Compound & Space group & Case & Functional & Remark & Result \\
\hline
In vacancy near the interface of pseudomorphic In$_{0.5}$Ga$_{0.5}$As on InP(001) & - & 6.7 Å into the InP from interface 1, at a site bonded to 4 P, Fermi level at the VBM of In0.5Ga0.5As, against tetragonal In & HISS & one site in one model; a hybrid's energy for a metal is a doubtful reference; not checked against measurements & defect formation energy in charge state -2 5.79 eV; defect formation energy in charge state -3 6.54 eV \\
amorphous multicomponent oxide with In, Ga and Zn cations in a mole ratio of 3:1:2 & - & In atom (bonded to 5 O; 3.59 Å from the defect) at interstitial H (charge -1; as H on metal; nearest metals In at 1.8 Å, Zn at 2.0 Å, Ga at 2.7 Å, In at 2.8 Å and Zn at 2.9 Å) & r²SCAN & such values missed their lab check, which had only other elements; a learned potential made the glass; usually not the lowest form at this charge; includes a lasting rearrangement of the glass & C_Q (e²qQ/h) of ¹¹⁵In 136 MHz; asymmetry parameter η of the electric field gradient tensor 0.65 \\
cubic ZnS & - & Ta in an interstitial position (Ta$_{\mathrm{i}}$), Δμ$_i$ = 0 for all elements, relative to the elemental phases & rev-vdW-DF2 with HSE06 band edges & a lower state may be missing; not checked against measurements & E$_{form}$ (E$_F$ at midgap) 4.45 eV; stable charge state q at midgap E$_F$ 2 e \\
amorphous multicomponent oxide with In, Ga and Zn cations in a mole ratio of 10:1:1 & - & O atom (neighbours In at 2.08 Å (which has 5 O), In at 2.22 Å (5 O), In at 2.25 Å (5 O), In at 2.36 Å (6 O)), defect-free, melt-quenched sample 5, broadened by 1 eV, energy scale aligned to the experimental peak of ZnO & r2SCAN with a full core hole & not checked against measurements; a learned potential made the glass & cross section at the 1st of 3 maxima in the O K-edge NEXAFS spectrum 1.18 Mb; O K-edge XAS intensity at the top of peak 2 of 3 (as a cross section) 0.81 Mb; maximum cross-section of the 3rd of 3 peaks in the O K-edge absorption spectrum 0.58 Mb \\
the reaction Si2Cl6* → SiCl2SiCl3* + Cl* on Si-terminated NbSi2(10-12) precovered with 6.5 CH3 per nm² & - & 1.53 nm² cell & harmonic transition-state theory on r2SCAN+rVV10//rev-vdW-DF2 & the same calculation in rev-vdW-DF2 missed its lab check on clean surfaces' barriers; the surface itself rearranges; the layer rearranges into a higher form than its reference, and a lower one may exist; may include a further rebuilding of the surface; any barrier to entering the layer is left out; no saddle, and the path may rise further; may be too fast, as any rise to the separated fragments isn't counted & log10(reaction probability per collision from the gas) at 300 °C, site blocking by the layer ignored -18.5 \\
wurtzite GaN & P63mc & As on N's site next to Be on Ga's site, charge +1, Cs symmetry & RPBE at r2SCAN's lattice & the structure may be metastable in r2SCAN; the structure changed as it relaxed & mean separation of the defect's beryllium atom from 3 neighbouring nitrogen atoms 1.693 Å \\
W diffusion along the Σ17 (530)[001] symmetric tilt grain boundary in bcc Mo & - & - & RPBE & the same calculation in r2SCAN missed its lab check & relative energy of substitutional W, referenced to the most stable W state there 0.00 eV; ΔE(W_Mo–V_Mo) vs. the lowest-energy W configuration there 1.28 eV; W interstitial(cy) energy relative to the W ground-state configuration there 1.42 eV \\
gaseous SnBrI3 & - & name: bromotriiodotin & G0W0@ωB97X-D3(BJ)//ωB97X-D3(BJ) & - & E$_B$ of occupied level 1 (numbered from the HOMO, degenerate levels grouped) 10.1 eV \\